Simulation summary

Formula	Space group	System	Method	Remark	Formation energy [eV]
trigonal Zr3Co2PdAl3	P31m	neutral Al_Co defect, 27-atom cell, from the pure elements	SevenNet-l3i5 (machine-learned potential)	doubtful: it relaxed to a cell whose proportions differ from the given one's by over 8%	0.15
orthorhombic AuInTe2	Pbcn	neutral Te_In defect, 32-atom cell, from the pure elements	r²SCAN+D3(BJ)	doubtful	2.29
MgCdSeTe	Cc	neutral Xe interstitial, 32-atom cell, from the pure elements	HSE06	-	3.45
monoclinic Au6ZnGa	C2/m	neutral V_Au defect (next to 12 Au), 32-atom cell, from the pure elements	PBEsol	-	0.48